{"compound": "cubic AuCo7", "space_group": "Fm-3m", "method": "SevenNet-0 (machine-learned potential)", "remark": "doubtful: the cell is unstable against strain in DFT", "shear modulus (Hill average) [GPa]": 56.65, "Young's modulus (Hill average) [GPa]": 154.2, "elastic constant C11 [GPa]": 228.9, "elastic constant C12 [GPa]": 162.3, "elastic constant C44 [GPa]": 80.93, "Poisson's ratio (Hill average)": 0.361}
{"compound": "Ga3Al3P4N2", "space_group": "P3m1", "system": "-2.4% biaxial strain in the (11-20) plane", "method": "HSE06", "lattice constant a [Å]": 3.560, "lattice constant c [Å]": 17.57, "density [g/cm³]": 3.731, "mean distance to the nearest neighbour [Å]": 2.116, "shortest distance from P to its first shell of neighbours [Å]": 2.245, "longest distance from P to its first shell of neighbours [Å]": 2.313}
{"compound": "MgCo2Pb", "space_group": "P4/mmm", "system": "on the lattice of MgCo2Sn", "method": "MACE-MPA-0 (machine-learned potential)", "bulk modulus [GPa]": 162}
{"compound": "tetragonal HfO4Sn", "space_group": "P-4m2", "system": "at 9 GPa", "method": "MS2", "volume [Å³/atom]": 10.7}
{"compound": "trigonal F6NiSr2", "space_group": "P-3m1", "method": "HSE06", "formation energy [eV/atom]": -3.47}
{"compound": "Cd3Zn2Te5", "space_group": "Cm", "method": "PET-OMAD-S (machine-learned potential)", "volume [Å³/atom]": 31.6}
{"compound": "tetragonal Ga3Pt4Y2Zn", "space_group": "P-4m2", "system": "uniaxial strain ε = -3.6% along [110]", "method": "mBEEF", "density of states within about 0.2 eV of the Fermi level [states/eV per atom]": 0.392, "energy relative to the unstrained cell [meV/atom]": 10.39, "uniaxial stress, positive in tension [GPa]": -4.849}
{"compound": "trigonal S3Se7Sn3V2", "space_group": "P3m1", "system": "fixed V2Pt3S3Se7 cell", "method": "v2-sregTM", "calculated band gap [eV]": 0.00}
{"compound": "tetragonal MnNb2", "space_group": "I4/mmm", "method": "HSEsol+SOC", "volume [Å³/atom]": 15.2}
{"compound": "monoclinic GaInN6Y4", "space_group": "C2/m", "method": "PBE0", "calculated band gap [eV]": 2.95}
{"compound": "tetragonal Al3Ru2", "space_group": "I4/mmm", "system": "uniaxial strain ε = -1.5% along [100]", "method": "r²SCAN", "volume [Å³/atom]": 13.4}
{"compound": "orthorhombic Cu5NiPt2", "space_group": "Pmmm", "method": "PET-OMat-S (machine-learned potential)", "formation energy [eV/atom]": -0.08}